Computed values

formula & system & functional & remark & result \\
\hline
fully passivated Si(100)-2×1 with one OH on each dimer atom along one side of the row and one H on each along the other & band of the bend of OH bonded to Si (one mode per cell) at the reacting site after the step O-H* + HfCl4 → O-HfCl3* + HCl, 1.2 nm² cell & DFT (PBEsol) & not checked against measurements; the product may have lower forms; rough, from few k-points & infrared intensity per cell, sum of the two in-plane polarizations 130 km/mol \\
hydroxyl-covered (0001) face of alpha-Al₂O₃ with 15.3 bridged OH groups/nm² & band of the symmetric Si-H stretch of SiH3 bonded to O (one mode per cell) at the reacting site after the step O-H* + SiH3(NSi2H6) → O-SiH3* + disilazane, 1.4 nm² cell & DFT (PBEsol) & not checked against measurements; the product may have lower forms & infrared band strength per cell for out-of-plane polarisation 23 km/mol \\
clean Cu(111) surface & band of the bend of CH bonded to two C (the 3rd highest in wavenumber of 8 such; 2 modes per cell) at the reacting site after the step aniline → NHPh* + H* (aniline dissociates at a bond to H), 0.9 nm² cell & r2SCAN+rVV10 & not checked against measurements; the product may have lower forms & infrared band strength per cell for out-of-plane polarisation 0.2 km/mol \\
(101) surface of α-cristobalite SiO₂ with 4.9 Q³ silanols/nm² & band of the Si-O stretch of OH bonded to Si (mixed with the bend of OH bonded to Si; motion of the slab's own bonds; 5 modes per cell) at the reacting site before the step O-H* + HfCl4 → O-HfCl3* + HCl, 1.6 nm² cell & rev-vdW-DF2 & not checked against measurements & infrared band strength per cell for out-of-plane polarisation 260 km/mol \\
β-Si₃N₄(0001) with surface densities of 6.0 nm⁻² for NH₂ and 6.0 nm⁻² for NH & band of the antisymmetric Mo-Cl stretch of Cl bonded to Mo (mixed with the skeletal bend at Mo bonded to four Cl and N; one mode per cell) at the reacting site before the step N-MoCl4* + NH3 → N-MoCl3(NH2)* + HCl (earlier: MoCl5 binds at N-H and loses Cl as HCl; one surface proton had also moved), 1.5 nm² cell & rev-vdW-DF2 & not checked against measurements; less sure, as it couples to atoms that were held & infrared band strength per cell for out-of-plane polarisation 0.0 km/mol \\
a-Ta₂O₅ (4.7 OH/nm²) & band of the Ta-O stretch of OH bonded to Ta (mixed with the bend of OH bonded to Ta; the lower in wavenumber of 2 such; one mode per cell), 1.3 nm² cell & DFT (PBEsol) & not checked against measurements; one small patch, and a learned potential made the glass; less sure, as it couples to atoms that were held; rough, from few k-points & infrared intensity per cell, sum of the two in-plane polarizations 30 km/mol \\
AlN(101̄0) slab with a single H adsorbed on every top-layer N and a single NH₂ on every top-layer Al & band of the scissor of NH2 bonded to Al and Hf (one mode per cell) at the reacting site after the step N-H* + Hf(NEtMe)4 → N-Hf(NEtMe)3* + HNEtMe, 0.9 nm² cell & DFT (PBEsol) & not checked against measurements; the product may have lower forms; rough, from few k-points & infrared intensity per cell, sum of the two in-plane polarizations 20 km/mol \\
Ge(100)-(2×1), with one OH and one H on each dimer, and every OH on the same side of the row & band of the O-H stretch of OH bonded to Ge and Hf (one mode per cell) at the reacting site after the step O-H* + HfCl4 → O-HfCl3* + HCl, 1.3 nm² cell & r2SCAN+rVV10 & not checked against measurements; this method's intensities are noisy on Si and Ge, and weak ones by twofold or more; the product may have lower forms & infrared band strength per cell for out-of-plane polarisation 20 km/mol \\